According to HSE, Si-substituted Pca2₁ Hf$_{0.75}$Zr$_{0.25}$O$_{2}$, 6.25% of cation sites (no applied stress, random alloy modelled by one Hf$_{23}$Zr$_{7}$Si$_{2}$O$_{64}$ SQS, single-domain, axis convention: 1 the longest axis, 3 parallel to P on the fluorite-referenced branch) (remark: not checked against measurements) has a piezoelectric constant d33,f of a clamped film (along c) of -8.04 pm/V.
According to PBEsol on r2SCAN geometries, interstitial Ta in a-SiN:H with 20 at.% H (average of the lowest-energy sites of the cells) (remark: not checked against measurements; the glass is a bond-switching model) has a transition level above valence band (+1/0) of 2.01 eV.
At the r2SCAN ΔSCF on HSE06 geometries level, a Ge atom (bonded to 2 Si at 2.33 to 2.38 Å, 1 Al at 2.38 Å and 1 Ge at 2.42 Å; bonded to the added Al; 1.8 Å into the Si0.75Ge0.25 from the Si0.75Ge0.25/SiO2 interface at the channel's lower face) at a Si dangling bond (backed by two Ge and one O) with Al in place of the Si (charge 0; 0.7 Å into the Si0.75Ge0.25 from the Si0.75Ge0.25/SiO2 interface at the channel's lower face) in a stack of HfO$_{2}$/SiO$_{2}$ on strained Si$_{0.75}$Ge$_{0.25}$(001) lattice-matched in plane to Si (remark: atoms' shifts narrowly missed their lab check; one small model of the interface; the alloy is an ordered stand-in) shows a core-level Ge 2p binding-energy shift (relative to the mean line inside the Si0.75Ge0.25 without the defect) of -0.26 eV.
According to HSE, a Si vacancy near the interface of SiO$_{2}$ on the (1-100) face of 4H-SiC (site coordinated to 4 C in the 4H-SiC layer, at a distance of 1.9 Å from interface 1) (remark: one site in one model; this method missed its lab check) has an isotropic C-13 hyperfine coupling of the atom with the most spin (charge state -1) of 65.4 MHz.
According to B3LYP-D4/C-PCM, the first transition state in the aqueous cleavage of the Si-C bond of Si(OH)3-CH3 (a cluster model of a low-k organosilicate) by water (6 further explicit waters, in pure water, dissociative path; at this point: Si-C breaks and 3 H transfers) has a Si-C distance (bond to the leaving group) of 2.028 Å and a magnitude of the imaginary frequency of 1048 cm-1.
At the rev-vdW-DF2 level, the reaction N2H4* → 2 NH2* on Rh(111) precovered with 11.9 F per nm² (1.01 nm² cell) (remark: this method missed its lab check on clean surfaces' barriers; the layer rearranges into a higher form than its reference, and a lower one may exist) shows a reverse activation barrier from the separately adsorbed products of 1.43 eV.
According to PBE0-D3(BJ)//ωB97X-D3(BJ), the gas-phase ion-pair formation e⁻ + Si(GeH3)(NMe2)3 → Si(GeH3)(NMe2)2⁻ + NMe2⁺ (rearranged) + e⁻ (remark: not checked against measurements) has a thermochemical threshold energy at 0 K of 8.40 eV.
According to r²SCAN, heavily In-doped GaN (P6₃mc) at a doping level of 6.1×10²⁰ cm⁻³ (1.39% of Ga replaced) (periodic impurity array (q = 0), undoped r2SCAN latt. params., site sym. 3m) (remark: not checked against measurements) has a mean nearest-neighbor distance of In of 2.103 Å, a shortest nearest-neighbor distance of In of 2.101 Å, a longest nearest-neighbor distance of In of 2.111 Å, a displacement of In from the lattice site of 0.00 Å and a mean nearest-neighbor distance of the replaced atom in the undoped host of 1.948 Å.
According to r2SCAN+rVV10, the reaction Ga(C2H5)2* → GaC2H5* + H* + C2H4(g) (β-hydride elimination; the group's β H atom goes to a surface As atom that is two bonds from its site) at a threefold atom at the trench's edge and the dimer atom that it bears (Ga-H and As-Ga(C2H5)2) on otherwise clean GaAs(001)-β2(2×4) (2.55 nm² cell) (remark: not checked against measurements) has a desorption energy of the gaseous product of 0.49 eV.
According to HISS, the vacancy-Al pair (V$_{\mathrm{Ga}}$–Al$_{\mathrm{Ga}}$) in wurtzite GaN (total magnetization (μB): 1 for q = -2, 0 for q = -3) (remark: from an extrapolated curve; such barriers missed their lab check, and real ones can be far lower) has a classical capture barrier from the configuration-coordinate curves (hole capture at charge -3) of 1.92 eV.
At the r2SCAN+rVV10 level, the etch step HBr(g) → Br (on 1 Al) + H (on 1 O), with the surface's O-Al and O-Al parted (HBr splitting its H-Br bond, starting over Al and O) on a-Al$_{2}$O$_{3}$ with 7.2 F atoms/nm² (1.11 nm² supercell) (remark: one patch of a glass that a learned potential made; the surface is metastable, as it has a lower form) shows a calculated gap of the thin slab with its surface states (before the step) of 4.48 eV and a calculated gap of the thin slab with its surface states (at the transition state) of 4.51 eV.
According to transition-state theory with Eckart tunneling on ωB97M-V//ωB97X-D3(BJ), the protonolysis reaction Mo(OH)$_{2}$F$_{4}$(g) + H$_{2}$O(g) → Mo(OH)$_{3}$F$_{3}$(g) + HF(g) (remark: this method missed its lab check on rates) has a log10 of the reaction probability per collision (100 °C, high-pressure limit) of -11.8, a log10 of the reaction probability per collision (200 °C, high-pressure limit) of -10.5, a log10 of the reaction probability per collision (300 °C, high-pressure limit) of -9.6 and a log10 of the reaction probability per collision (400 °C, high-pressure limit) of -8.9.